Simulation summary

Calculations on Y4Ag3In [R-3m] with r2SCAN yield an interband part of Im ε(ω) at a photon energy of 3 eV of 10 and an interband part of Im ε(ω) at a photon energy of 5 eV of 4.8.
Calculations on VNiB2 [Pnma] with r2SCAN yield an interband part of Im ε(ω) at a photon energy of 0.5 eV of 87, an interband part of Im ε(ω) at a photon energy of 0.75 eV of 58, an interband part of Im ε(ω) at a photon energy of 1 eV of 47, an interband part of Im ε(ω) at a photon energy of 1.25 eV of 39, an interband part of Im ε(ω) at a photon energy of 1.5 eV of 30 and an interband part of Im ε(ω) at a photon energy of 2 eV of 18.
With r2SCAN, we obtain for Mg2AgGa [P4/mmm] an interband part of Im ε(ω) at a photon energy of 0.5 eV of 64, an interband part of Im ε(ω) at a photon energy of 0.75 eV of 81, an interband part of Im ε(ω) at a photon energy of 1 eV of 44, an interband part of Im ε(ω) at a photon energy of 1.25 eV of 22, an interband part of Im ε(ω) at a photon energy of 1.5 eV of 20 and an interband part of Im ε(ω) at a photon energy of 2 eV of 10.
Calculations on Y2ScGaN [P4/mmm] with r2SCAN yield an interband part of Im ε(ω) at a photon energy of 3 eV of 13 and an interband part of Im ε(ω) at a photon energy of 5 eV of 6.4.
With r2SCAN, we obtain for AgZnAl4 [C2/m] an interband part of Im ε(ω) at a photon energy of 3 eV of 13 and an interband part of Im ε(ω) at a photon energy of 5 eV of 2.0.
With r2SCAN, we obtain for TiPd8Sb2 [Immm] an interband part of Im ε(ω) at a photon energy of 0.5 eV of 62, an interband part of Im ε(ω) at a photon energy of 0.75 eV of 47, an interband part of Im ε(ω) at a photon energy of 1 eV of 47, an interband part of Im ε(ω) at a photon energy of 1.25 eV of 37, an interband part of Im ε(ω) at a photon energy of 1.5 eV of 37 and an interband part of Im ε(ω) at a photon energy of 2 eV of 26.
With r2SCAN, we obtain for Pd9Sn2Te [P4/mmm] an interband part of Im ε(ω) at a photon energy of 0.5 eV of 47, an interband part of Im ε(ω) at a photon energy of 0.75 eV of 30, an interband part of Im ε(ω) at a photon energy of 1 eV of 41, an interband part of Im ε(ω) at a photon energy of 1.25 eV of 45, an interband part of Im ε(ω) at a photon energy of 1.5 eV of 44 and an interband part of Im ε(ω) at a photon energy of 2 eV of 30.
With r2SCAN, we obtain for Sc3Hf4Zr [Pmm2] an interband part of Im ε(ω) at a photon energy of 3 eV of 16 and an interband part of Im ε(ω) at a photon energy of 5 eV of 6.1.
With r2SCAN, we obtain for VS [P-6m2] an interband part of Im ε(ω) at a photon energy of 3 eV of 18 and an interband part of Im ε(ω) at a photon energy of 5 eV of 7.7.
With r2SCAN, we obtain for Y2VMoSi2C [Cm] an interband part of Im ε(ω) at a photon energy of 3 eV of 13 and an interband part of Im ε(ω) at a photon energy of 5 eV of 9.0.
Calculations on RhGa [P213] with r2SCAN yield an interband part of Im ε(ω) at a photon energy of 0.5 eV of 80, an interband part of Im ε(ω) at a photon energy of 0.75 eV of 30, an interband part of Im ε(ω) at a photon energy of 1 eV of 32, an interband part of Im ε(ω) at a photon energy of 1.25 eV of 27, an interband part of Im ε(ω) at a photon energy of 1.5 eV of 35 and an interband part of Im ε(ω) at a photon energy of 2 eV of 24.
Calculations on LaBi [Fm-3m] with r2SCAN+rVV10 yield an interband part of Im ε(ω) at a photon energy of 3 eV of 12 and an interband part of Im ε(ω) at a photon energy of 5 eV of 10.
Calculations on Cu2TaGe [P4/mmm] with r2SCAN yield an interband part of Im ε(ω) at a photon energy of 0.5 eV of 14, an interband part of Im ε(ω) at a photon energy of 0.75 eV of 15, an interband part of Im ε(ω) at a photon energy of 1 eV of 16, an interband part of Im ε(ω) at a photon energy of 1.25 eV of 17, an interband part of Im ε(ω) at a photon energy of 1.5 eV of 16 and an interband part of Im ε(ω) at a photon energy of 2 eV of 16.
With r2SCAN, we obtain for ErPtIn [P-62m] an interband part of Im ε(ω) at a photon energy of 3 eV of 12 and an interband part of Im ε(ω) at a photon energy of 5 eV of 8.3.
With r2SCAN, we obtain for Sc2Zn7 [Cmcm] an interband part of Im ε(ω) at a photon energy of 0.5 eV of 67, an interband part of Im ε(ω) at a photon energy of 0.75 eV of 60, an interband part of Im ε(ω) at a photon energy of 1 eV of 50, an interband part of Im ε(ω) at a photon energy of 1.25 eV of 43, an interband part of Im ε(ω) at a photon energy of 1.5 eV of 37 and an interband part of Im ε(ω) at a photon energy of 2 eV of 26.
With r2SCAN, we obtain for PdPt9Cu2 [P4/mmm] an interband part of Im ε(ω) at a photon energy of 3 eV of 10 and an interband part of Im ε(ω) at a photon energy of 5 eV of 4.4.
With r2SCAN, we obtain for ZrAg2 [I4/mmm] an interband part of Im ε(ω) at a photon energy of 3 eV of 8.7 and an interband part of Im ε(ω) at a photon energy of 5 eV of 9.3.
Calculations on Ca2Pd3CuAl4 [P-4m2] with r2SCAN yield an interband part of Im ε(ω) at a photon energy of 3 eV of 3.8 and an interband part of Im ε(ω) at a photon energy of 5 eV of 5.7.
Calculations on SrCa2YbSb2O [I4mm] with r2SCAN+rVV10 yield an interband part of Im ε(ω) at a photon energy of 3 eV of 9.4 and an interband part of Im ε(ω) at a photon energy of 5 eV of 7.7.
With r2SCAN, we obtain for ScHf2Al6 [P6/mmm] an interband part of Im ε(ω) at a photon energy of 3 eV of 23 and an interband part of Im ε(ω) at a photon energy of 5 eV of 10.
With r2SCAN, we obtain for Sc4Bi2AsSe [P2/m] an interband part of Im ε(ω) at a photon energy of 0.5 eV of 5.8, an interband part of Im ε(ω) at a photon energy of 0.75 eV of 9.4, an interband part of Im ε(ω) at a photon energy of 1 eV of 11, an interband part of Im ε(ω) at a photon energy of 1.25 eV of 13, an interband part of Im ε(ω) at a photon energy of 1.5 eV of 13 and an interband part of Im ε(ω) at a photon energy of 2 eV of 12.
With r2SCAN, we obtain for NbRuPt [Cmcm] an interband part of Im ε(ω) at a photon energy of 0.5 eV of 69, an interband part of Im ε(ω) at a photon energy of 0.75 eV of 56, an interband part of Im ε(ω) at a photon energy of 1 eV of 50, an interband part of Im ε(ω) at a photon energy of 1.25 eV of 45, an interband part of Im ε(ω) at a photon energy of 1.5 eV of 42 and an interband part of Im ε(ω) at a photon energy of 2 eV of 35.
Calculations on ZrFeRh4Zn2 [P4/mmm] with r2SCAN yield an interband part of Im ε(ω) at a photon energy of 3 eV of 22 and an interband part of Im ε(ω) at a photon energy of 5 eV of 8.0.
Calculations on YMgIr [Pnma] with r2SCAN yield an interband part of Im ε(ω) at a photon energy of 0.5 eV of 42, an interband part of Im ε(ω) at a photon energy of 0.75 eV of 31, an interband part of Im ε(ω) at a photon energy of 1 eV of 32, an interband part of Im ε(ω) at a photon energy of 1.25 eV of 30, an interband part of Im ε(ω) at a photon energy of 1.5 eV of 32 and an interband part of Im ε(ω) at a photon energy of 2 eV of 21.
With r2SCAN, we obtain for Ta3S2 [Aem2] an interband part of Im ε(ω) at a photon energy of 0.5 eV of 11, an interband part of Im ε(ω) at a photon energy of 0.75 eV of 15, an interband part of Im ε(ω) at a photon energy of 1 eV of 14, an interband part of Im ε(ω) at a photon energy of 1.25 eV of 15, an interband part of Im ε(ω) at a photon energy of 1.5 eV of 21 and an interband part of Im ε(ω) at a photon energy of 2 eV of 23.
Calculations on YScZn [P63/mmc] with r2SCAN yield an interband part of Im ε(ω) at a photon energy of 0.5 eV of 59, an interband part of Im ε(ω) at a photon energy of 0.75 eV of 41, an interband part of Im ε(ω) at a photon energy of 1 eV of 54, an interband part of Im ε(ω) at a photon energy of 1.25 eV of 30, an interband part of Im ε(ω) at a photon energy of 1.5 eV of 19 and an interband part of Im ε(ω) at a photon energy of 2 eV of 8.9.
With r2SCAN, we obtain for Sc3Sb2S [P-3m1] an interband part of Im ε(ω) at a photon energy of 0.5 eV of 13, an interband part of Im ε(ω) at a photon energy of 0.75 eV of 28, an interband part of Im ε(ω) at a photon energy of 1 eV of 13, an interband part of Im ε(ω) at a photon energy of 1.25 eV of 8.9, an interband part of Im ε(ω) at a photon energy of 1.5 eV of 12 and an interband part of Im ε(ω) at a photon energy of 2 eV of 14.
Calculations on La2CoGe [P21/m] with r2SCAN yield an interband part of Im ε(ω) at a photon energy of 3 eV of 13 and an interband part of Im ε(ω) at a photon energy of 5 eV of 7.0.
With r2SCAN, we obtain for Ba4Mg3Al [P4/mmm] an interband part of Im ε(ω) at a photon energy of 0.5 eV of 60, an interband part of Im ε(ω) at a photon energy of 0.75 eV of 43, an interband part of Im ε(ω) at a photon energy of 1 eV of 19, an interband part of Im ε(ω) at a photon energy of 1.25 eV of 14, an interband part of Im ε(ω) at a photon energy of 1.5 eV of 12 and an interband part of Im ε(ω) at a photon energy of 2 eV of 14.
Calculations on LaNiAgSi2 [P4/nmm] with r2SCAN yield an interband part of Im ε(ω) at a photon energy of 0.5 eV of 45, an interband part of Im ε(ω) at a photon energy of 0.75 eV of 25, an interband part of Im ε(ω) at a photon energy of 1 eV of 21, an interband part of Im ε(ω) at a photon energy of 1.25 eV of 22, an interband part of Im ε(ω) at a photon energy of 1.5 eV of 18 and an interband part of Im ε(ω) at a photon energy of 2 eV of 15.
With r2SCAN, we obtain for TaW [P21/m] an interband part of Im ε(ω) at a photon energy of 3 eV of 18 and an interband part of Im ε(ω) at a photon energy of 5 eV of 16.
Calculations on SrAl4 [I4/mmm] with r2SCAN yield an interband part of Im ε(ω) at a photon energy of 3 eV of 23 and an interband part of Im ε(ω) at a photon energy of 5 eV of 3.7.